the gas-phase dissociative ionization e⁻ + AlMe(OtBu) → Al(OtBu)⁺ + CH3 + 2 e⁻ / r2SCAN-D4//ωB97X-D3(BJ) (remark: not checked against measurements) / thermochemical threshold energy at 0 K 9.72 eV